DFT results

- CsRbKAt3 in C2/m: HSE06 mixing enthalpy with respect to P-3m1 CsK2At3 and P-3m1 CsRb2At3 1.778 meV per atom